r2SCAN+rVV10 predicts that the (1 0 1) tetragonal Cu2InAlS4 surface (I-4, tetragonal) has a surface formation energy of 0.70 J/m2.
DFT-r2SCAN predicts that the (1 0 0) monoclinic CaBiO2Cl surface (P21/m, monoclinic) has a surface formation energy of 0.33 J/m2.